DFT results

We ran r2SCAN+rVV10 on Bi$_7$Sm$_3$ in Immm, orthorhombic and found that its states at the Fermi level is 0.54 per eV per atom. We ran DFT (r2SCAN) on ZrPdSrS$_3$ in P2$_1$/m, monoclinic and found that its states at the Fermi level is 0.13 per eV per atom. When Ir$_8$YSr$_3$ in R3m, rhombohedral is calculated with DFT (r2SCAN), the states at the Fermi level is 0.72 per eV per atom. We ran DFT (r2SCAN) on Fe$_3$Ta$_7$B$_8$ in P6/mmm, hexagonal and found that its states at the Fermi level is 0.23 per eV per atom. When Mg$_2$ScLa$_8$ in C2/m, monoclinic is calculated with DFT (r2SCAN), the states at the Fermi level is 1.24 per eV per atom. We ran DFT (r2SCAN) on Au$_4$AgBa$_2$Si$_3$ in P$\bar{4}$m2, tetragonal and found that its states at the Fermi level is 0.38 per eV per atom. When Al$_4$Ni$_{15}$Si in P4/mmm, tetragonal is calculated with DFT (r2SCAN), the states at the Fermi level is 0.58 per eV per atom. When Ti3AlN in Pm-3m is calculated with DFT (r2SCAN), the states at the Fermi level is 0.78 per eV per atom. We ran DFT (r2SCAN) on MnHfAs in P2$_1$/m, monoclinic and found that its states at the Fermi level is 0.46 per eV per atom. When ZnCoNb in P$\bar{6}$2m, hexagonal is calculated with DFT (r2SCAN), the states at the Fermi level is 0.42 per eV per atom. We ran DFT (r2SCAN) on PtCa$_3$Sr in C2, monoclinic and found that its states at the Fermi level is 0.56 per eV per atom. When Pt$_3$PdAs in Cmcm, orthorhombic is calculated with DFT (r2SCAN), the states at the Fermi level is 0.47 per eV per atom. When AlIn$_4$Zn$_3$Ba$_2$ in P$\bar{4}$m2, tetragonal is calculated with DFT (r2SCAN), the states at the Fermi level is 0.35 per eV per atom. When AlGa$_{10}$ZnHf$_4$ in P4mm, tetragonal is calculated with DFT (r2SCAN), the states at the Fermi level is 0.21 per eV per atom. When Al$_3$Cu$_{13}$ in Amm2, orthorhombic is calculated with DFT (r2SCAN), the states at the Fermi level is 0.30 per eV per atom. We ran DFT (r2SCAN) on Ga$_2$ZnAuCa in Imm2, orthorhombic and found that its states at the Fermi level is 0.36 per eV per atom.